Computed values

BaBiSbO6 (P312) was studied in DFT (PBEsol), where its Hill-averaged shear modulus G_H equals 35.28 GPa, its polycrystalline Young's modulus (Hill) equals 92.69 GPa, its c11 equals 175.6 GPa, its c12 equals 91.31 GPa and its c13 equals 46.73 GPa.